First-principles data

formula & case & theory & remark & length of the shortest nitrogen–hydrogen bond [Å] & largest bonded N–H distance [Å] & N–Ga bond length [Å] & hydrogen-bond distance from the donated H to the N acceptor [Å] & hydrogen-bond distance from the donated H to the O acceptor [Å] \\
\hline
GaN(10-10), with one NH2 on each top Ga and one H on each top N & surface N atom (bonded to 3 H and Ga; donating an H bond to N, donating an H bond to O; 0.1 Å above the adsorbate-free surface's top heavy atom) beside reacted acetylacetone (enol) (split into C5H7O2 (with no bond to the surface) and H (on N)), coverage 1.01 per nm² & r²SCAN+rVV10 & other products may be lower & 1.02 & 1.05 & 1.97 & 1.85 & 1.80 \\